| Formula | System | Method | Remark | Result |
|---|---|---|---|---|
| clean (110) facet of W | reaction HfCp(NMe2)3 → C11H22HfN3* + H* (by C-H scission; HfCp(NMe2)3 = (cyclopentadienyl)tris(dimethylamido)hafnium) at a full inhibitor layer of 1,3-dimethylimidazol-2-ylidene (bound by IMe → C5H7N2* + ½ H2; 3.4 per nm²), less one molecule per cell,, slab cell with a surface area of 1.48 nm² | r2SCAN+rVV10 | - | interatomic distance between the reacting carbon and hydrogen atoms at the transition state 1.49 Å; interatomic distance between the reacting hydrogen and tungsten atoms at the transition state 1.83 Å; interatomic distance between the reacting carbon and tungsten atoms at the transition state 2.20 Å |
| hydroxylated hexagonal La2O3(0001), with 10.0 OH per nm² | C atom (in CH3O3S; bonded to 3 H and S) of the adsorbed product of the step OH* + MeSO3H → O3SMe* + H2O, coverage 0.83 per nm² | r2SCAN ΔSCF on r2SCAN+rVV10 geometries | its lab check passed, but had no case like this; one of several forms of this termination; the surface is metastable, as it has a lower form; the product may have lower forms; a little less sure, as it converged slowly | C 1s core-electron binding energy (CEBE) from the adsorbate-free substrate's vacuum level on a scale anchored to one measured line 290.23 eV |
| SiH2(NEt2)2 adsorbed on fluorinated monoclinic ZrO2(-111), with 18.0 F per nm² | coverage 0.75 per nm², intact | r2SCAN+rVV10 | not checked against measurements; the surface is metastable, as it has a lower form; a bond of the surface opens | adsorption energy, defined as E(adsorbate/surface) − E(surface) − E(free adsorbate) -1.06 eV |
| Ni in place of one Si atom 3.0 Å below the Si-terminated NiSi2(111) surface | - | RPBE on rescaled rev-vdW-DF2 geometries | the same calculation in rev-vdW-DF2 missed its lab check on pure metals | substitution energy relative to bulk Si and ferromagnetic bulk Ni -0.19 eV; energy of segregation from the corresponding site 4.6 Å deep to this site (negative if favorable) 0.22 eV |
| dissociation step *CHNC → *CH + *CN on the (100) facet of CoSi terminated by both Co and Si | - | rev-vdW-DF2 | - | transition-state N–C bond length for the bond being broken 2.19 Å; magnitude of the TS imaginary frequency with the slab atoms held fixed 275 cm-1; net charge on the adsorbate at the saddle point (Bader partitioning) -1.33 e; zero-point energy correction to the forward activation energy -0.07 eV |
| vacancy-compensated Sc-doped Pca2₁ ZrO$_{2}$, Sc on 6.25% of cation sites and vacancies on 1.56% of O sites | (001) thin film, in-plane biaxial strain +2%, one Zr$_{30}$Sc$_{2}$O$_{63}$ quasirandom supercell, homogeneous ferroelectric switching along the polar/spacer layer-exchange path | DFT (LDA) | not checked against measurements | ΔE(reversed − initial), same dopant site occupancy 8.8 meV per formula unit; c-axis spontaneous polarization, half the polarization change on switching 46.3 μC cm⁻² |
| acidic hydrolysis of [PH(O)$_{2}$-F]⁻ at the P-F bond by H$_{3}$O⁺(aq) | 1 M etchant, 3 more waters treated explicitly, associative channel | LC-ωPBE-D3(BJ)/SMD//B3LYP-D4 | this method missed its lab check; probably too high, as the hydronium must stay beside the bond | Gibbs free energy barrier at 25 °C (largest rise from the reactants or any preceding minimum) 88.2 kJ/mol; log10 k (Eyring, per bond, k in s⁻¹, 25 °C, 1 M etchant) -2.7 |
| monoclinic HfO$_{2}$($\bar{1}$11) hydroxylated to 2.3 bridged and 2.3 terminal OH groups/nm² | C atom (in C7H11HfN; bonded to 3 H and N; one of 2 alike) of the adsorbed product of the step O-H* + O-Hf(C5H5)(NMe2)2* → (O)2Hf(C5H5)(NMe2)* + HNMe2 (earlier: HfCp(NMe2)3 binds at O-H and loses NMe2 as HNMe2), adsorption density 0.76 nm⁻² | r2SCAN ΔSCF on r2SCAN+rVV10 geometries | not checked against measurements; the product may have lower forms | binding-energy shift of the C 1s photoelectron line from that of C with 3 H and one N as bonded neighbours in the gaseous HfCp(NMe2)3 precursor -0.39 eV; initial-state C 1s binding-energy shift vs. C bound to 3 H and N in gas-phase CpHf(NMe2)3 0.60 eV; C 1s final-state shift with respect to C bonded to 3 H and N in the free HfCp(NMe2)3 molecule -0.99 eV |